MACE-MPA-0 (machine-learned potential) run on SiGe in Fm-3m finished: ω_max(Γ) of the simulation cell = 244.8 cm⁻¹
GGA-PBEsol run on magnesia finished: ω_max(Γ) of the simulation cell = 559.1 cm⁻¹
MACE-MPA-0 (machine-learned potential) run on orthorhombic ordered Zr0.5Ti0.5Ge in Pmmn finished: ω_max(Γ) of the simulation cell = 245.7 cm⁻¹
PET-OMAD-S (machine-learned potential) run on rhombohedral Bi in R-3m finished: ω_max(Γ) of the simulation cell = 91.37 cm⁻¹
SevenNet-0 (machine-learned potential) run on tetragonal manganese(II) selenide in I-4m2, -1.2% biaxial strain in the (110) plane (remark: doubtful) finished: ω_max(Γ) of the simulation cell = 215.4 cm⁻¹, E_strain = 0.871 meV/atom, average in-plane stress (tensile positive) = -0.450 GPa
MACE-MPA-0 (machine-learned potential) run on tetragonal BaSrHfNbO6 in P4/nmm finished: ω_max(Γ) of the simulation cell = 707.9 cm⁻¹, ΔE vs. F-43m order = -3.107 meV/atom
r²SCAN run on ThHf2O6 in C2/c, on the lattice of ThTi2O6 finished: ω_max(Γ) of the simulation cell = 807.5 cm⁻¹
PET-MAD-S 1.6 (machine-learned potential) run on monoclinic HfNbN2 in C2 finished: ω_max(Γ) of the simulation cell = 581.5 cm⁻¹, ΔE vs. C2/m order = 22.74 meV/atom